Calculations on AlInN2 [R-3m, #166] with PET-OMat-S (machine-learned potential) yield a C44 of 104.4 GPa, a polycrystalline Poisson's ratio ν (Hill average) of 0.241, a longitudinal sound velocity v_l (polycrystalline) of 7.255 km/s, a transverse wave speed c_T in a polycrystalline solid of 4.239 km/s and an elastic-constant Debye temperature T_D of 635.1 K.
With PET-OMat-S (machine-learned potential), we obtain for AuCdSn2 [P-3m1] a C44 of 7.08 GPa.
Calculations on Hg2SeTe [R3m, #160] with GGA-PBEsol yield a C44 of 11.90 GPa, a polycrystalline Poisson's ratio ν (Hill average) of 0.364, a longitudinal sound velocity v_l (polycrystalline) of 2.832 km/s, a transverse wave speed c_T in a polycrystalline solid of 1.308 km/s and an elastic-constant Debye temperature T_D of 138.7 K.
With Stillinger-Weber (force field), we obtain for Cd4Se3Te [P3m1, #156] a C44 of 25.32 GPa, a polycrystalline Poisson's ratio ν (Hill average) of 0.270, a longitudinal sound velocity v_l (polycrystalline) of 3.838 km/s, a transverse wave speed c_T in a polycrystalline solid of 2.154 km/s and an elastic-constant Debye temperature T_D of 231.8 K.